Simulation summary

Calculations on Cu4Zn2SiGeSe6Te2 (Pm) with GGA-PBEsol yield an alloy formation enthalpy from the Cm parent compounds Cu₂ZnSiSe₃Te and Cu₂ZnGeSe₃Te of 0.889 meV per atom.